Calculated properties

Within r²SCAN+rVV10, the reaction SnH2* → Sn* + H2(g) (elimination from an adsorbed fragment; the group's H leaves with one of its own H atoms) bridging neighbouring atoms of two dimers in one row (Ge and Ge) on otherwise unpassivated Ge(001)-(2×1) (2.56 nm² surface cell) (remark: not checked against measurements; a state with two lone dangling bonds may have a lower, spin-polarized form; the surface rearranged as it relaxed) is found to have an energy change of reaction, final state = separated products of 0.15 eV, a ΔE_rxn (adsorbed products, before desorption) of 0.08 eV and a desorption energy of the gas-phase product of 0.07 eV.
The etch step (*F)(*O)3ZnF → the surface without it + ZnF2(g) (ZnF2 leaving; once the site has reacted with 2 HF) on clean w-ZnO(10-10) (1.34 nm² surface cell) was studied in HSE06-D3(BJ)//r²SCAN+rVV10 (remark: not checked against measurements; it's only for a move to another site), where its ΔE to the adsorbed products, before desorption equals 1.84 eV.
the breakup of surface-bound CH2CCHCCH2 into an adsorbed CH2CCCCH2 fragment and one hydrogen adatom on the scandium/silicon-terminated (010) face of ScSi (c the shortest axis, b the longest) was studied in RPBE//rev-vdW-DF2 (remark: not checked against measurements), where its surface reaction energy ΔE, each adsorbate in its own cell equals -0.12 eV.
Within rev-vdW-DF2, the reaction CN* → C* + N* on Al/Co-terminated CoAl(110) precovered with 6.6 AlCl per nm² (surface cell area 0.91 nm²) (remark: not checked against measurements; an adsorbed state may be short-lived) is found to have a surface reaction energy ΔE, each adsorbate in its own cell of 0.38 eV.
Within rev-vdW-DF2 on r²SCAN+rVV10 geometries, the reaction W-O + NH3 → W-NH2 + H-O of one molecule with one W-O bond in glassy WO3 (one bond chosen for product stability, 1.83 Å long, coordination 6 O at the attacked W and 2 W at the leaving O, angle at that O 112°) (remark: the same calculation in r2SCAN+rVV10 missed its lab check on reaction energies; a learned potential made the glass; other bonds change too; its cells are open ones, with large voids; the search is unsure in glasses with a metal; the attacked bond doesn't fully break) is found to have a reaction energy relative to the gas-phase molecule and the pristine glass (negative = exothermic) of -0.53 eV.
the reaction HfCp(NH)Cl2* → HfCpCl2* + NH* on Hf/N-terminated HfN(100) was studied in RPBE//rev-vdW-DF2 (remark: this method puts whole depositions too far uphill), where its surface reaction energy ΔE, each adsorbate in its own cell equals 1.07 eV.
The reaction Si-O + HCl → Si-Cl + H-O of one molecule with one Si-O bond in compacted SiO2 glass (lowest obtained in a survey of bonds of the same type) was studied in PBE0-D3(BJ) on r²SCAN+rVV10 geometries (remark: the same calculation in r2SCAN+rVV10 missed its lab check on reaction energies; the glass is a bond-switching model), where its reaction energy relative to the gas-phase molecule and the pristine glass (negative = exothermic) equals -0.33 eV.
Within HSE06-D3(BJ)//r²SCAN+rVV10, the etch step (*N)2(*NH)Si(SH) + HF(g) + H2O(g) → (*N)2SiF(SH) + *NH2 + H2O(g) (HF breaking the Si-N back bond (to *NH), with H2O as the proton's relay) on β-Si3N4(0001) with 6.0 NH2 and 6.0 NH per nm² (1.50 nm² cell) (remark: not checked against measurements; the path runs on past a lower adduct) is found to have a relative energy of the separated products (separated reactants = 0) of 1.43 eV, an energy change on forming the adsorbed products from the separated reactants of 0.88 eV and a desorption energy E_des of the volatile product of 0.55 eV.